Simulation summary

Crystal & Space group & Case & Functional & Remark & Result \\
\hline
gas-phase ligand exchange SiH2I2 + SiH2I2 → SiHI3 + SiH3I & - & - & CCSD(T)//ωB97X-D3(BJ) & not checked against measurements & reaction enthalpy at 298 K 0.3 kJ/mol \\
ZnO & - & technetium at the zinc position, net spin moment: 3 μB for charge +2, 4 μB for charge +1, metastable defect configuration for charge +2 & HSE06 & from an extrapolated curve; such values missed their lab check & relaxation energy (charge +1, from the geometry of charge +2) 1.19 eV; Huang Rhys factor (charge +1, from the geometry of charge +2) 33 \\
amorphous Al$_{2}$SiO$_{5}$ network & - & one Kr atom, at one cell's bottleneck, in a ring of 3 Al, 3 Si and 6 O atoms, centred 2.19 Å from the nearest atom of the undisturbed glass, closest contact Kr to O 2.56 Å & PBE0-D3(BJ) on r2SCAN+rVV10 geometries & not checked against measurements; a learned potential made the glass; bonds of the glass change; counted from a lower form of the glass & barrier to diffusion (highest point of the easiest path through the glass, relative to the lowest site) 2.38 eV \\
diplatinum silicide (Pt$_{2}$Si) & I4/mmm, no. 139 & (001) facet, Si termination, Pt site 1.40 Å deeper than the outermost atom, 17.9 Å slab with Pt-terminated back face, cleaved at a 1.49 Å interplanar gap, geometry optimized with 1×1 periodicity & r2SCAN & - & outward displacement from the bulk site 0.04 Å; lateral displacement from the bulk site 0.00 Å; Bader charge -0.92 e; shortest Pt-Si distance 2.416 Å \\
CH$_{3}$O overlayer on the Al/Cu-terminated η2-CuAl(001) surface, indexed with b < c < a & - & lateral cell area: 1.23 nm² & r2SCAN+rVV10//rev-vdW-DF2 & not checked against measurements; the surface itself rearranges; at best metastable in rev-vdW-DF2; may be far too high, as forms that rebuild the surface were set aside & mean formation energy per adsorbate (8.1 per nm², against CH4(g), H2O(g) and H2(g)) -0.14 eV \\
rutile tin dioxide & P4$_{2}$/mnm, no. 136 & N$_{\mathrm{O}}$–Ga$_{\mathrm{Sn}}$ complex, charge +4, C1 symmetry, local vibrational mode: the highest of 4 found about its light atoms & r2SCAN & its lab check passed, but had no case like this & harmonic wavenumber 1273 cm-1; harmonic wavenumber (¹⁵N in place of ¹⁴N at the defect's N) 1251 cm-1; harmonic wavenumber (¹⁸O in place of ¹⁶O at an O 1.26 Å from the defect's N) 1251 cm-1 \\
Si-Ge bond oxidation of the SiGe model cluster SiH$_{3}$-GeH$_{3}$ by aqueous peroxyacetic acid/HF & - & microsolvated by 3 additional waters, 1 M etchant with its components preassociated, oxidation in a single step & ωB97M-V/SMD//B3LYP-D4 & this method missed its lab check; ωB97M-V's barriers for Ge and SiGe are far above those from measured etch rates & Gibbs energy barrier at 25 °C (largest rise from the reactants or any minimum reached first) 118.4 kJ/mol; log10 of the Eyring rate per bond in s⁻¹ (25 °C, 1 mol/L of preassociated etchant) -8.0 \\
α-quartz SiO$_{2}$(0001), bare and closed by Si–O–Si bridges & - & one impact of a neutral 25 eV Ar atom, incident along the normal, aimed at a point 0.1 Å from the highest Si atom, on a line that passes 1.57 Å from O at the top and 1.51 Å from O 0.1 Å below the top, slab at 0 K, depths below the host's highest atom, negative above it & r2SCAN molecular dynamics & one trajectory, not a mean & gain in potential energy (at 1.2 fs) -0.03 eV; gain in potential energy (at 7.1 fs) 0.12 eV; gain in potential energy (at 13.1 fs) 1.53 eV; gain in potential energy (at 19.5 fs) 7.98 eV; gain in potential energy (at 24.4 fs) 15.79 eV; gain in potential energy (at 38.5 fs) 9.95 eV \\
the reaction Al(CH3)2Cl* → Al(CH3)2* + Cl* on Al/Ir-terminated IrAl(110) precovered with 9.8 F per nm² & - & 1.02 nm² cell & rev-vdW-DF2 & the layer has a lower arrangement that the search missed; the saddle has no imaginary mode on a rigid slab; the surface itself rearranges; the layer rearranges into a higher form than its reference, and a lower one may exist; the search may have missed a lower arrangement of the layer; may include a further rebuilding of the surface & Al-Cl distance in the transition state (breaking bond) 3.54 Å; net Bader charge on the adsorbate in the transition state 0.87 e; zero-point correction to the forward barrier 0.01 eV \\
amorphous In-Ga-Zn oxide (In:Ga:Zn = 2:3:1) & - & O atom (of a hydroxyl; neighbours In at 2.23 Å (which has 6 O), In at 2.26 Å (5 O), In at 2.40 Å (6 O); H at 0.984 Å; 0.98 Å from the defect) at interstitial H (charge +1; as a hydroxyl; nearest metals Ga at 2.5 Å, In at 2.6 Å, In at 2.6 Å, In at 2.8 Å and Zn at 3.2 Å) & LAK ΔSCF on r2SCAN geometries & a learned potential made the glass; includes a lasting rearrangement of the glass; without the cell's charged background, about 0.2 eV higher per unit of positive charge & core-level O 1s binding-energy shift (relative to its element's mean in the defect-free film) 1.48 eV \\
Ge(100)-(2×1):H (one H on each dimer atom) with 3.1 H per nm² replaced by Cl & - & removal of one surface atom as GeCl2(g), A = 1.28 nm² per surface cell & RPBE//r2SCAN+rVV10 & not checked against measurements; an upper bound & removal energy (at the easiest site found, with any ligands taken from the surface) 2.63 eV \\
clean ZrN(100) surface after uptake of 4.8 Cl atoms/nm² & - & A = 0.84 nm² per surface cell & r2SCAN+rVV10 & - & work function 5.57 eV; change in work function from the unmodified surface 3.29 eV \\
4H-SiC & P63mc & Be on Si's site next to interstitial F, in its lowest form at each charge & HSE06 & the pair may not be bound; not checked against measurements & lowest principal value of the elastic dipole (positive if it expands the crystal) (charge -3, Fermi level at the valence band top) 8.1 eV; middle principal value of the elastic dipole (positive if it expands the crystal) (charge -3, Fermi level at the valence band top) 10.6 eV; highest principal value of the elastic dipole (positive if it expands the crystal) (charge -3, Fermi level at the valence band top) 20.9 eV \\
amorphous Ga-Zn oxide (Ga:Zn = 5:1) & - & Ga atom (bonded to 4 O at 1.78 to 1.85 Å), defect-free, quenched sample 4 & r2SCAN with semicore states & such values missed their lab check; a learned potential made the glass & quadrupole coupling C_Q of ⁷¹Ga -13.8 MHz \\
transition state of the gas-phase reaction MoCp2 + Si(OH)(NH2)3 → MoH(OSi(NH2)3)Cp2 & - & triplet path; second reactant: a molecular model of a silanol on nitride; surface modeled: silicon nitride & ωB97X-D3(BJ) & - & H-O distance (breaking bond) 1.62 Å; H-O Mayer bond order (breaking bond) 0.10; Mo-H distance (forming bond) 1.67 Å; Mo-H Mayer bond order (forming bond) 0.69; Mo-O distance (forming bond) 2.75 Å; Mo-O Mayer bond order (forming bond) 0.26 \\
GeH$_{4}$ on fluorinated anatase-phase TiO$_{2}$(101) with terminal and bridging F densities of 5.2 and 5.2 nm⁻² & - & molecular adsorption, coverage 0.86 nm⁻² & rev-vdW-DF2//r2SCAN+rVV10 & not checked against measurements & adsorption energy (negative if bound) -0.15 eV \\